DFT results

RPBE//rev-vdW-DF2 predicts that the reaction Ru(C2H5)Cp(CO)2* → Ru(CH3CH)Cp(CO)2* + H* on Ru(10-15) precovered with 1.8 (Cp) per nm² (1.69 nm² cell) (remark: the barrier may be far too high, as the path may not begin at the reactant's lowest pose; it binds differently on the clean surface) has a transition-state energy relative to that on the clean surface, both referenced to the gas phase of 0.30 eV.